First-principles data

PBEsol ΔSCF on r²SCAN+rVV10 geometries predicts that a C atom (in C5H9N2, which has no bond to the surface; bonded to H, C and N; one of 2 alike) of reacted 1,3-dimethylimidazol-2-ylidene (turned into C5H9N2 (with H from the slab, with no bond to the surface)) on Ru(0001) surface with a monolayer of hydrogen adsorbed at fcc hollow sites (surface coverage 0.99 nm⁻²) (remark: not checked against measurements; other products may be lower; the hole is probably overscreened in this small cell; a charge-transfer final state, so the main line may lie higher) has a core-level C 1s binding-energy shift (relative to C bonded to H, C and N in gaseous IMe, after adding the adsorbate-free surface's work function) of 0.51 eV.